Relaxed structures from a DFT study of these cases:
- the reaction Pd(PMe3)* + PMe3(g) → Pd(PMe3)2* at a top Pd atom (originally bonded to 4 Cl) on α-PdCl2(110)
- the reaction Pd(PMe3)2* + 2 Cl* → Pd vacancy + PdCl2(PMe3)2(g) at a top Pd atom (originally bonded to 4 Cl) on α-PdCl2(110)
- the reaction Pd* + 2 Cl* → Pd vacancy + PdCl2(g) at a top Pd atom (originally bonded to 4 Cl) on α-PdCl2(110)
- the reaction Pd* + 2 Cl* + 2 PMe3(g) → Pd vacancy + PdCl2(PMe3)2(g) at a top Pd atom (originally bonded to 4 Cl) on α-PdCl2(110)
- the vacancy left by removing a top Pd atom (originally bonded to 4 Cl) and 2 Cl on α-PdCl2(110)
- the etch reaction PdCl2(s) + 2 PMe3(g) → PdCl2(PMe3)2(g) of bulk PdCl2 (Pnnm)
- a top Pd atom (originally bonded to 4 Cl) carrying 1 PMe3 on α-PdCl2(110)
- a top Pd atom (originally bonded to 4 Cl) carrying 2 PMe3 on α-PdCl2(110)

They can include metastable forms and reference structures, such as a clean host or a free molecule. Learned potentials proposed many of the starting structures, and made any amorphous part.

A slab (C6Cl48H18P2Pd24), relaxed in r2SCAN+rVV10 with the first 20 atoms held:
98
Lattice="13.2985 0 0 6.4494 11.6299 0 0 0 30" pbc="T T F"
Cl 9.604 1.729 6
Cl 7.892 4.637 6
Cl 6.179 7.544 6
Cl 17.766 10.452 6
Cl 6.134 1.641 6.928
Cl 4.422 4.548 6.93
Cl 16.008 7.456 6.928
Cl 14.296 10.364 6.93
Pd 11.44 0.853 7.105
Pd 3.921 2.296 7.088
Pd 9.727 3.76 7.105
Pd 15.507 5.203 7.088
Pd 8.015 6.668 7.105
Pd 13.795 8.111 7.088
Pd 6.303 9.575 7.104
Pd 12.083 11.018 7.088
Cl 3.413 0.039 7.16
Cl 1.701 2.946 7.162
Cl 13.287 5.854 7.16
Cl 11.575 8.761 7.162
Cl 9.891 5.815 8.15
Cl 11.588 2.897 8.169
Cl 8.165 8.714 8.171
Cl 6.463 11.624 8.157
Cl 8.543 1.125 9.542
Cl 6.891 4.061 9.468
Cl 5.114 6.946 9.53
Cl 16.74 9.871 9.486
Cl 3.376 3.925 10.435
Cl 14.95 6.834 10.417
Cl 13.248 9.729 10.433
Cl 5.096 1.016 10.51
Pd 14.453 4.574 10.534
Pd 10.401 0.263 10.618
Pd 2.878 1.672 10.595
Cl 13.96 2.32 10.64
Pd 8.696 3.17 10.619
Pd 6.981 6.081 10.601
Pd 12.734 7.475 10.561
Pd 5.261 8.987 10.614
Pd 11.037 10.391 10.613
Cl 12.234 5.219 10.671
Cl 10.524 8.14 10.726
Cl 8.832 11.053 10.785
Cl 8.831 5.221 11.684
Cl 7.072 8.1 11.746
Cl 18.711 11.032 11.702
Cl 10.501 2.267 11.77
Cl 5.848 3.386 12.768
Cl 15.669 9.186 12.839
Cl 7.442 0.398 12.919
Cl 3.975 6.237 12.908
Cl 13.761 5.856 13.834
Pd 7.5 2.418 14.044
Pd 5.769 5.314 14.042
Pd 17.422 8.252 14.011
Cl 12.323 8.954 14.039
Cl 13.704 2.422 14.083
Pd 11.623 6.702 14.076
Pd 15.676 11.142 14.061
Cl 9.477 7.617 14.219
Pd 10.183 9.833 14.242
Cl 8.053 10.789 14.28
Cl 10.856 4.589 14.406
Pd 2.419 1.378 14.488
Cl 4.489 0.353 14.633
Cl 3.328 3.372 15.129
Cl 7.519 4.402 15.236
Cl 17.487 10.242 15.211
Cl 5.781 7.269 15.302
Cl 9.116 1.42 15.383
H 14.678 7.74 15.522
Pd 13.7 4.266 15.664
H 16.062 6.726 15.957
H 11.646 1.524 16.055
H 13.18 0.657 16.164
C 15.171 7.224 16.344
C 12.474 1.274 16.716
H 12.145 7.348 16.657
P 14.065 5.983 17.065
H 15.461 7.944 17.113
P 13.277 2.788 17.292
H 2.105 1.731 17.466
H 12.102 0.724 17.584
C 12.591 6.919 17.557
H 11.16 3.639 17.995
H 11.85 6.271 18.023
C 1.416 2.155 18.199
H 12.87 7.721 18.244
H 15.906 5.175 18.378
C 12.076 3.373 18.528
C 14.945 5.63 18.621
H 1.938 2.939 18.741
H 1.095 1.375 18.894
H 12.426 4.246 19.074
H 15.122 6.572 19.144
H 11.857 2.572 19.237
H 14.391 4.964 19.278

A slab (C6Cl48H18P2Pd24), relaxed in r2SCAN+rVV10 with the first 20 atoms held:
98
Lattice="13.2985 0 0 6.4494 11.6299 0 0 0 30" pbc="T T F"
Cl 9.604 1.729 6
Cl 7.892 4.637 6
Cl 6.179 7.544 6
Cl 17.766 10.452 6
Cl 6.134 1.641 6.928
Cl 4.422 4.548 6.93
Cl 16.008 7.456 6.928
Cl 14.296 10.364 6.93
Pd 11.44 0.853 7.105
Pd 3.921 2.296 7.088
Pd 9.727 3.76 7.105
Pd 15.507 5.203 7.088
Pd 8.015 6.668 7.105
Pd 13.795 8.111 7.088
Pd 6.303 9.575 7.104
Pd 12.083 11.018 7.088
Cl 3.413 0.039 7.16
Cl 1.701 2.946 7.162
Cl 13.287 5.854 7.16
Cl 11.575 8.761 7.162
Cl 0.019 0 8.152
Cl 11.58 2.89 8.182
Cl 9.888 5.814 8.152
Cl 8.164 8.713 8.172
Cl 16.781 9.862 9.445
Cl 6.901 4.034 9.456
Cl 5.127 6.921 9.522
Cl 8.525 1.082 9.561
Cl 5.071 1.004 10.438
Cl 14.928 6.823 10.385
Cl 13.23 9.716 10.437
Cl 3.357 3.918 10.489
Pd 10.403 0.234 10.615
Pd 2.858 1.663 10.627
Pd 8.683 3.129 10.633
Pd 14.434 4.567 10.572
Cl 12.209 5.208 10.645
Pd 6.987 6.048 10.6
Pd 12.712 7.464 10.551
Pd 5.283 8.966 10.597
Pd 11.017 10.379 10.598
Cl 13.947 2.321 10.79
Cl 10.503 8.128 10.752
Cl 8.809 11.039 10.753
Cl 8.828 5.179 11.697
Cl 18.733 11.018 11.674
Cl 10.454 2.21 11.821
Cl 7.071 8.058 11.755
Cl 5.842 3.381 12.75
Cl 15.733 9.222 12.76
Cl 7.366 0.336 12.943
Cl 3.975 6.258 12.88
Cl 13.565 5.499 13.833
Pd 17.43 8.271 13.994
Cl 12.203 8.7 14.002
Cl 4.298 0.178 14.14
Pd 7.368 2.331 14.114
Pd 5.702 5.277 14.067
Pd 15.605 11.1 14.09
Pd 11.484 6.449 14.184
Pd 10.052 9.6 14.166
Cl 7.901 10.495 14.225
Pd 2.188 1.115 14.299
Cl 13.367 2.034 14.35
Cl 9.367 7.401 14.412
Cl 10.684 4.375 14.629
Cl 3.074 3.177 14.714
Cl 17.478 10.267 15.2
Cl 7.343 4.291 15.35
H 14.455 7.555 15.327
Cl 5.694 7.218 15.355
Cl 8.853 1.259 15.533
H 15.932 6.597 15.486
Pd 13.666 4.028 15.764
C 15.12 7.072 16.038
H 11.533 1.498 16.263
H 0.915 0.55 16.65
H 15.533 7.812 16.728
P 14.249 5.805 16.992
H 12.193 7.025 16.98
C 11.606 1.959 17.246
H 10.883 2.774 17.287
C 1.067 1.167 17.535
P 13.276 2.614 17.465
H 2.111 1.485 17.554
C 12.881 6.709 17.769
H 2.967 4.869 17.897
H 11.388 1.22 18.02
C 15.466 5.488 18.307
H 13.265 7.591 18.287
H 0.839 0.584 18.431
H 12.336 6.078 18.469
H 15.889 6.439 18.634
C 13.252 3.126 19.217
H 15.024 4.989 19.163
H 12.742 4.078 19.359
H 14.263 3.19 19.612
H 12.714 2.359 19.778

A molecule (C6Cl2H18P2Pd), relaxed in r2SCAN+rVV10:
29
C6Cl2H18P2Pd
Pd -0.001 0 -0.003
Cl 2.153 0.84 -0.045
Cl -2.153 -0.84 0.04
P -0.712 2.156 0.367
C -2.496 2.432 0.542
C -0.003 2.882 1.873
C -0.215 3.3 -0.952
H -2.874 1.841 1.375
H -3.005 2.091 -0.358
H -2.703 3.491 0.71
H -0.306 3.926 1.982
H 1.082 2.812 1.811
H -0.341 2.316 2.74
H -0.505 4.324 -0.708
H -0.692 3.003 -1.886
H 0.865 3.236 -1.076
P 0.712 -2.156 -0.369
C 0.003 -2.888 -1.872
C 0.216 -3.296 0.954
C 2.496 -2.431 -0.543
H -1.083 -2.82 -1.81
H 0.309 -3.931 -1.978
H 0.339 -2.323 -2.741
H -0.866 -3.237 1.073
H 0.513 -4.32 0.717
H 0.687 -2.99 1.888
H 2.874 -1.839 -1.375
H 3.004 -2.091 0.358
H 2.703 -3.49 -0.712
